First-principles data

Li substituting for Ga (9-fold site) in Nb5Ga4 (P63/mcm) (1 in 16) was studied in HSE06 hybrid DFT, where its DOS within ~0.4 eV of E_F equals 0.377 states/eV per atom. A P-on-N substitution (next to 4 Hf, 1 V and 1 W) in HfV2WN2 (P4mm, #99) (doped with 25% phosphorus) was studied in GGA-PBEsol, where its DOS within ~0.4 eV of E_F equals 0.638 states/eV per atom. Within DFT-LDA, a neutral Y self-interstitial in Mg2Y3 (P4/mmm, #123) (periodic cell with 40 atoms) is found to have a DOS within ~0.4 eV of E_F of 1.207 states/eV per atom. A neutral Au antisite on the La site in La2Au3Zn4Ga (P-4m2, #115) (periodic cell with 30 atoms) was studied in r2SCAN meta-GGA, where its DOS within ~0.4 eV of E_F equals 0.498 states/eV per atom. Within r2SCAN meta-GGA, a neutral Rh antisite on the Si site in ScRh2Si (I4/mmm, #139) (periodic cell with 32 atoms) is found to have a DOS within ~0.4 eV of E_F of 0.304 states/eV per atom. Within DFT-LDA, a neutral C interstitial in ZrBi (P213) (32-atom cell) is found to have a DOS within ~0.4 eV of E_F of 0.496 states/eV per atom. Within GGA-PBEsol, La8P4SeS2 (C2/m) is found to have a DOS within ~0.4 eV of E_F of 0.587 states/eV per atom, an isotropic shear modulus μ (Hill approximation) of 39.36 GPa, an aggregate Young's modulus Y (VRH) of 99.80 GPa, a formation energy referenced to the C2/m phases of La8P4S3 and La8P4Se3 of -0.225 meV/atom, a VRH Poisson's ratio of 0.268 and a v_L (polycrystal) of 4.735 km/s. A Mg-on-Zn substitution in Sr2ZnIn2 (C2/m, #12) (substituted fraction x = 1/6) was studied in HISS, where its DOS within ~0.4 eV of E_F equals 0.547 states/eV per atom. Within mBEEF, MgHfCuZn (F-43m, #216) is found to have a DOS within ~0.4 eV of E_F of 0.352 states/eV per atom. Within SOGGA11, a neutral missing F atom (site 2 of 3) in AgHgF6 (P-1, #2) (periodic cell with 32 atoms) (remark: doubtful: the average over energy may be far from the value at the Fermi level itself, and can even change the other way) is found to have a DOS within ~0.4 eV of E_F of 0.254 states/eV per atom. A Zr-on-Ti substitution in Ti3Se4 (P63/m, #176) (substituted fraction x = 1/12) was studied in r2SCAN meta-GGA (remark: doubtful: the average over energy may be far from the value at the Fermi level itself, and can even change the other way), where its DOS within ~0.4 eV of E_F equals 0.591 states/eV per atom. Within SOGGA11, a neutral missing Cr atom in TiCrCo2 (P4/mmm, #123) (periodic cell with 32 atoms) is found to have a DOS within ~0.4 eV of E_F of 0.934 states/eV per atom, a spin polarisation of the electronic states near the Fermi level of 51.51 %, a net spin magnetization integrated over the cell of 26.59 μ_B and a largest local magnetic moment (spin contribution) of 2.084 μ_B.